First-principles data

compound	symmetry	theory	remark	result
P63/mmc MoS2(0001) on R-3 ZnPdF6(0001), coincidence cell 2	-	r2SCAN+rVV10	-	work of separation 0.412 J/m²; shortest distance across 2.90 Å; interface dipole -2.56 eV
P4/nmm SrHCl(001)/R-3m Ba2NF(10-14) heterojunction	-	r2SCAN+rVV10 with HSE06 band edges	-	valence offset (film less substrate) -3.98 eV; conduction offset (film less substrate) -0.774 eV
Cmm2 V2MoO8(010) on Cmcm Ta3N5(001)	-	r2SCAN+rVV10	-	work of separation 1.41 J/m²; shortest distance across 1.98 Å; interface dipole 1.96 eV
In0.5625Al0.4375As0.8125P0.1875/InP heterojunction, coherently strained to (001)-oriented InP	-	HSE06 + spin-orbit coupling	-	electron barrier from the first layer into the second -0.218 eV; hole barrier from the first layer into the second 0.154 eV; computed first layer's gap 1.45 eV; computed second layer's gap 1.38 eV
P42/mnm GeO2(110) on Pmc21 AlInN2(010) [wurtzite (10-10)]	-	r2SCAN+rVV10	-	work of separation 0.677 J/m²; shortest distance across 2.20 Å; interface dipole 0.303 eV
Fm-3m Pt(110) on R-3m NaErS2(10-14), coincidence cell 2	-	r2SCAN+rVV10	this method failed a lab check: work of separation	work of separation 2.10 J/m²
I4/mmm Ba2ZrS4(001) on F-43m BeS(100)	-	r2SCAN+rVV10	-	work of separation 1.33 J/m²; shortest distance across 2.01 Å; interface dipole -2.25 eV
Fm-3m Pd(110) on R-3c NdAlO3(10-14)	-	r2SCAN+rVV10 with HSE06 band edges	this method failed a lab check: a barrier's change between two metals on one substrate; 4f levels left out	electron barrier 2.37 eV; hole barrier 3.31 eV
monolayer CdPSe3 stacked on monolayer WSeTe	-	r2SCAN+rVV10 with HSE06 band edges	-	electron barrier from the lower sheet into the upper -0.695 eV
I41/amd Mg2NF(001) covered by P4/nmm TaMoN(001)	-	r2SCAN+rVV10 with HSE06 band edges	this method failed a lab check: a barrier's change between two metals on one substrate	electron barrier 0.130 eV; hole barrier 3.54 eV
Fd-3m LaRh2(110) on Immm Ti3B4(001)	-	r2SCAN+rVV10	-	work of separation 4.13 J/m²; shortest distance across 2.23 Å; contact potential 0.0130 eV
P21/m HfS3(001) on Fm-3m Li3Sb(110)	-	r2SCAN+rVV10	-	work of separation 0.575 J/m²; shortest distance across 2.42 Å; interface dipole 0.438 eV
Ru(0001) contact to TiS3 monolayer	-	r2SCAN+rVV10 with HSE06 band edges	the sheet didn't stay whole; this method failed a lab check: a barrier's change between two contacts, against spectra	electron barrier 0.130 eV; hole barrier 0.985 eV
Fe5Ni4	I4/mmm	r2SCAN	-	net magnetic moment 1.89 μB/atom
Pnma LaYO3(001)/P63/mmc LaSeF(10-10) heterojunction	-	r2SCAN+rVV10 with HSE06 band edges	-	valence offset (film less substrate) -0.953 eV; conduction offset (film less substrate) 2.96 eV
β-Al0.75In0.25GaO3/β-Al1.5Ga0.5O3 on β-Al0.5Ga1.5O3(001)	-	a dielectric-dependent hybrid + spin-orbit coupling	this method failed a lab check: barrier for holes	hole barrier from the first layer into the second 0.264 eV
CoSi2(111) contact to WSSe monolayer (S side down)	-	r2SCAN+rVV10	-	unrelaxed work of separation 0.375 J/m²; spacing 3.10 Å; work function of the contact 5.29 eV; change of vacuum level on adding the sheet -0.877 eV
I4/mmm SrGa4(103) on P-3m1 BaMg2As2(10-11)	-	r2SCAN+rVV10	-	shortest distance across 2.58 Å; interface dipole 1.28 eV
Fm-3m NiSi2(110) on F-43m GaP(110)	-	r2SCAN+rVV10	-	shortest distance across 2.29 Å; interface dipole 0.158 eV
R-3m RbErS2(10-14) covered by C2/m CuAl(11-2)	-	r2SCAN+rVV10 with HSE06 band edges	this method failed a lab check: a barrier's change between two metals on one substrate; 4f levels left out	electron barrier 0.761 eV; hole barrier 2.40 eV
Pm-3m ScPt(110) on Pcca BiGaO3(001)	-	r2SCAN+rVV10	this method failed a lab check: work of separation	work of separation 1.68 J/m²
P41212 TeO2(100) on I41/a ZrGeO4(001)	-	r2SCAN+rVV10	-	work of separation 0.529 J/m²; shortest distance across 2.13 Å; interface dipole -0.584 eV
Pm-3m RuAl(110) on I41/amd TiO2(101)	-	r2SCAN+rVV10	-	shortest distance across 1.84 Å; interface dipole -0.358 eV
Sc4BiTe3	I4/mmm	r2SCAN+rVV10	-	net magnetic moment 0.00 μB/atom
Fddd Sc2Te3(001) covered by Fm-3m HoAs(100)	-	r2SCAN+rVV10 with HSE06 band edges	this method failed a lab check: a barrier's change between two metals on one substrate; 4f levels left out	electron barrier 0.186 eV; hole barrier 0.142 eV
In(101) on La2O3(0001) (A-type sesquioxide structure)	-	r2SCAN+rVV10 with HSE06 band edges	-	electron barrier 1.69 eV
P63/mmc NiSb(10-11) on I41/a BaWO4(001)	-	r2SCAN+rVV10 with HSE06 band edges	this method failed a lab check: a barrier's change between two metals on one substrate	electron barrier 1.79 eV; hole barrier 4.43 eV
P63/mmc NiSb(10-11) on P-6m2 WC(10-10)	-	r2SCAN+rVV10	-	work of separation 3.21 J/m²; shortest distance across 1.94 Å; contact potential -0.950 eV
Cmcm ZrSi2(001) on R-3c PrAlO3(10-14)	-	r2SCAN+rVV10	this method failed a lab check: work of separation	work of separation 1.12 J/m²
F-43m NbRuSb(110) on Fm-3m CdF2(110)	-	r2SCAN+rVV10	-	work of separation 1.42 J/m²; shortest distance across 1.91 Å; interface dipole 0.307 eV
I4/mmm Na4OI2(001)/I41/amd ZrSiO4(110) heterojunction	-	r2SCAN+rVV10 with HSE06 band edges	-	valence offset (film less substrate) 3.57 eV; conduction offset (film less substrate) 0.808 eV
Fd-3m ZrMo2(110) on Pnma Sb2S3(100), fit 2	-	r2SCAN+rVV10 with HSE06 band edges	this method failed a lab check: a barrier's change between two metals on one substrate	electron barrier 0.604 eV; hole barrier 1.18 eV